DFT results

Sc5SbSe5 [C2/m] by derived from Eliashberg theory (on r2SCAN's linear response, with PBEsol's spin-orbit correction) => depairing current density without defects 0.00 MA/cm²
WAs2 [C2/m] by derived from Eliashberg theory (on r2SCAN's linear response, with PBEsol's spin-orbit correction) => depairing current density without defects 5.5 MA/cm²